First-principles data

1. orthorhombic Hf0.5Zr0.5O2 capacitor with TiN(111) electrodes and an excess of 5.6 oxygen atoms per nm², Ti atom (bonded to 3 N at 1.98 to 2.09 Å, 2 O at 2.17 to 2.18 Å and 1 Cl at 2.43 Å; bonded to the added Cl; in the electrode's outer plane that the polarization points away from) at Cl on O's site (1.6 Å into the orthorhombic Hf0.5Zr0.5O2 from the electrode's outer plane that the polarization points away from) in a stack: PBEsol ΔSCF on r2SCAN geometries (remark: atoms' shifts narrowly missed their lab check; one small model of the interface; the oxide has a head-to-head domain wall) core-level Ti 2p3/2 binding energy (from the Fermi level, calibrated to one measured line) 455.17 eV, core-level Ti 2p binding-energy shift (relative to the mean line inside the electrode without the defect) -0.42 eV, initial-state part of the Ti 2p shift (relative to the mean line inside the electrode without the defect) -0.29 eV, final-state (screening) part of the Ti 2p shift (relative to the mean line inside the electrode without the defect) -0.13 eV
2. amorphous In-Ga-Sn-Zn oxide (In:Ga:Sn:Zn = 2:1:1:2): HSE06 hybrid DFT (remark: a learned potential made the glass; not checked against measurements; this method's gaps are too narrow, to judge by measurements on In-Ga-Zn oxides; larger cells give narrower gaps) theoretical gap with tail states 2.27 eV
3. asymmetric 101° grain boundary (-1 -2 0)/(0 2 1) in C49 ZrSi2: DFT (PBEsol) (remark: not checked against measurements) grain boundary energy 1.01 J/m²
4. the transition state of the gas-phase silylation Si(CH3)3(N(CH3)2) + SiH4 → CH3N(CH3)Si(CH3)2SiH3 + CH4, singlet path: ωB97X-D3(BJ) magnitude of the imaginary frequency 1025 cm-1, Si-H distance (additional bond between the two reactants) 1.74 Å, Si-H Mayer bond order (additional bond between the two reactants) 0.25, total Hirshfeld charge on the first reactant's atoms 0.24 e
5. atomic Ni adsorbed on Al/Ni-terminated NiAl(110) precovered with 2.1 I per nm², simulation cell of 0.94 nm² in the surface plane: RPBE//rev-vdW-DF2 (remark: the same calculation in rev-vdW-DF2 missed its lab check on clean surfaces) formation energy (against Ni(s)) 0.53 eV, change in adsorption energy from the clean surface (positive if weaker) -0.34 eV
6. the gas-phase dissociative ionization e⁻ + SiOBr → SiO + Br⁺ + 2 e⁻: r2SCAN-D4//ωB97X-D3(BJ) (remark: not checked against measurements) thermochemical threshold energy at 0 K 13.44 eV
7. NH3 on hydroxylated m-ZrO2(-111) (2.3 terminal OH, 2.3 bridging OH, 2.3 H2O per nm²), undissociated, 0.75 molecules/nm²: HSE06-D3//r2SCAN+rVV10 (remark: not checked against measurements) adsorption energy (negative if bound) -1.14 eV
8. dehydrated a-SiO2 surface carrying free OH groups (1.4 per nm²) alongside strained, exposed Si atoms, C atom (bonded to 3 H and Si; C-Si 1.84 Å) of intact adsorbed SiMe3(OEt), adsorbate coverage of 0.69 per nm²: r2SCAN+rVV10 (remark: one small patch, and a learned potential made the glass; the surface is metastable, as it has a lower form) bond length C-H 1.09 Å, height above the adsorbate-free surface's top heavy atom 0.5 Å
9. the aqueous cleavage of the Si-O bond of Si(OH)2-O in the ring Si(OH)2O(Si(OH)2O) (a cluster model of strained SiO2) by H3PO4, 3 further explicit waters, etchant at 1 mol/L, associative path: r2SCAN-D4/SMD//B3LYP-D4 (remark: this method missed its lab check; in ωB97M-V/SMD it lies below a neighboring minimum, so is no barrier from that side; a structure keeps a stray imaginary mode) Gibbs energy of the first transition state relative to the separated reactants (Si-O forms, 25 °C) 13.0 kJ/mol
10. Rh(acac)3(ad) + O(ad) → Rh(CH3C(O)CHC(CH2)O)(acac)2(ad) + OH(ad) at the rhodium (211) surface, acac: acetylacetonate: rev-vdW-DF2 (remark: this method puts whole depositions too far uphill) reaction energy (each species adsorbed separately) -1.84 eV
11. Si at the Cu/TiN coincidence phase boundary with (111) planes facing each other and N-terminated TiN, one solute per 0.66 nm² of interface, lattice-matched at 4:3 surface cells with a 30° twist, mismatch strain of -2.4% and -2.4% taken up by TiN: r2SCAN meta-GGA (remark: this method missed its lab check; an idealized interface, with no sites tried inside the TiN) Rice-Wang change in the work of separation per solute atom (negative if embrittling) (solute on the TiN fracture surface) -1.35 eV, change in the work of separation per area (solute on the TiN fracture surface) -0.33 J/m²
12. B2H6 adsorbed on Si(111), with one H on each top Si atom, coverage 0.87 per nm², intact: ωB97M-V//r2SCAN+rVV10 (remark: not checked against measurements) adsorption energy (negative if bound) -0.21 eV